Simulation summary

* Sr$_{2}$CuO$_{4}$ (I4/mmm, No. 139): LDA (remark: doubtful) electronic DOS in a window of about ±0.2 eV centered on the Fermi energy 0.330 states/eV per atom
* nickel, (111) facet, d$_{slab}$ = 9.9 Å: GGA-PBE electronic DOS in a window of about ±0.2 eV centered on the Fermi energy 1.619 states/eV per atom, spin polarization near E$_{F}$ -79.65 %, largest atomic spin magnetic moment 0.679 Bohr magnetons
* B2 IrAl (Pm-3m), (110) surface, 19.0 Å film: GGA-PBE electronic DOS in a window of about ±0.2 eV centered on the Fermi energy 0.235 states/eV per atom
* ScZn$_{3}$ (P6$_{3}$/mmc, No. 194), (0001) facet, d$_{slab}$ = 4.3 Å: GGA-PBEsol electronic DOS in a window of about ±0.2 eV centered on the Fermi energy 1.080 states/eV per atom
* TlInBi$_{2}$ (Pmma, No. 51), (100) facet, d$_{slab}$ = 7.2 Å: r²SCAN (remark: doubtful) electronic DOS in a window of about ±0.2 eV centered on the Fermi energy 0.556 states/eV per atom
* molybdenum monophosphide (P6$_{3}$/mmc, No. 194), (10$\bar{1}$0) facet, d$_{slab}$ = 11.0 Å: GGA-PBE electronic DOS in a window of about ±0.2 eV centered on the Fermi energy 0.486 states/eV per atom
* Co$_{2}$AgCu (Cm, No. 8), (010) facet, d$_{slab}$ = 7.7 Å: GGA-PBEsol electronic DOS in a window of about ±0.2 eV centered on the Fermi energy 0.993 states/eV per atom, spin polarization near E$_{F}$ -65.97 %, largest atomic spin magnetic moment 1.802 Bohr magnetons
* orthorhombic CrTaTe4 (Pmn2_1, No. 31), nanosheet, 2-layer-thick film: rev-vdW-DF2 electronic DOS in a window of about ±0.2 eV centered on the Fermi energy 0.327 states/eV per atom, spin polarization near E$_{F}$ -30.94 %, largest atomic spin magnetic moment 2.686 Bohr magnetons